Task: estimate the DFT-r2SCAN result for BCFeLu (Pm).
Answer: mass density 8.62 g/cc, energy of cohesion 6.01 eV/atom and total DOS at the Fermi energy 0.138 per eV per atom

Task: estimate the DFT-r2SCAN result for AlCo2Mn (P4/mmm).
Answer: mass density 7.12 g/cc, energy above the convex hull of competing phases 45 meV per atom, energy of cohesion 4.39 eV/atom and total DOS at the Fermi energy 0.59 per eV per atom